Simulation summary

Q: What does r2SCAN give for C_O point defect close to the interface of amorphous HfO₂ on amorphous In₃GaZn₂O₈ (6.4 angstroms inside the In₃GaZn₂O₈ (amorphous) from interface 2) (remark: one site in one model; one charge is only metastable; the glass itself may hold the carrier; includes a wider rearrangement of the stack; the same calculation in HSE06 missed its lab check)?
A: The transition level above valence band of amorphous In3GaZn2O8 (+6/+4) is 1.31 eV and the transition level above valence band of amorphous In3GaZn2O8 (+5/+4) is -0.35 eV.

Task: estimate the HISS result for N_O point defect close to the interface of amorphous Al₂O₃ on amorphous In₃GaZn₂O₈ (0.1 Å deep in the a-In₃GaZn₂O₈ layer measured from interface 1, bonded to 1 Al, 1 Ga and 1 In) (remark: one site in one model; a metastable level in HSE06; the glass itself may hold the carrier; includes a wider rearrangement of the stack; not converged with the cell's size; an unsure charge correction; its depth differs with its charge; the same calculation in HSE06 missed its lab check).
Answer: transition level above valence band of amorphous In3GaZn2O8 (+4/-1) 2.60 eV